Calculated properties

- thermal ALD of nickel on Ni(111) with NiCl2 as the precursor and 1,3-cyclohexadiene as the co-reactant, doses: 10 Pa for 2 s then 100 Pa for 10 s, with 5 s purges, chd: 1,3-cyclohexadiene: a mean-field microkinetic model on rev-vdW-DF2 (worse than guessing on published processes) (remark: this model missed its lab check; growth may be false or begin too cold, as the functionals may put it too far downhill; whether it grows is reversed if a metal atom can join or leave the film with one halogen; no growth of Ni; growth may be false, as a reactant would probably just condense) net Ni atom uptake per ALD cycle at 100 °C 0.00 atoms/nm²